DFT results

SnSi2O6 in C222, P2 order with 33% unlike pairs; DFT-HSE06 (remark: doubtful: it includes the strain energy of another functional's geometry); energy difference ΔE with respect to the C222 arrangement having 67% dissimilar-atom pairs: 26.14 meV per atom